Compound; Method; Result
Mo(HI)N adsorbed on Mo/N-terminated β-Mo2N(001); rev-vdW-DF2; "shortest bond from adsorbate Mo to surface Mo 2.43 Å; shortest bond from adsorbate N to surface Mo 2.09 Å; Mo-I bond length within the adsorbate 2.78 Å; I-H bond length within the adsorbate 1.70 Å; Mo-N bond length within the adsorbate 1.82 Å"
MoO(C6H6) adsorbed on the Mo(321) surface; rev-vdW-DF2; "shortest bond from adsorbate Mo to surface Mo 2.42 Å; shortest bond from adsorbate C to surface Mo 2.19 Å; shortest bond from adsorbate O to surface Mo 2.03 Å; Mo-C bond length within the adsorbate 2.57 Å; longest C-C bond length within the adsorbate 1.49 Å; Mo-O bond length within the adsorbate 2.07 Å"